Computed values

compound; symmetry; case; method; result
cubic Ti7Te; Fm-3m; pressurized to 12 GPa; PBEsol+DMFT; "highest long-lived on-site d-electron moment in the paramagnetic (PM) phase 0.287 Bohr magnetons; max. instantaneous d moment 1.686 Bohr magnetons; m*/m_band 1.209"
rhombohedral Ag2TiBr6; R-3; -; PBEsol+DMFT; "highest long-lived on-site d-electron moment in the paramagnetic (PM) phase 0.000 Bohr magnetons; max. instantaneous d moment 1.330 Bohr magnetons"